Computed values

With r2SCAN + Boltzmann transport with electron-phonon scattering, we obtain for NbNi3 (space group Pmmn) (axes a < c < b) (remark: this method missed its lab check) an a-axis phonon-limited resistivity at 295 K of 21.1 uOhm cm, a phonon-limited electrical resistivity along b at 295 K of 19.2 uOhm cm, a ρph along the c axis at 295 K of 44.2 uOhm cm, a 295 K lattice-scattering resistivity ρph (harmonic mean over the three principal axes) of 24.5 uOhm cm and a carrier mean free path of the electrons at 295 K, as the ρλ product over the electron-phonon resistivity of 5.40 nm.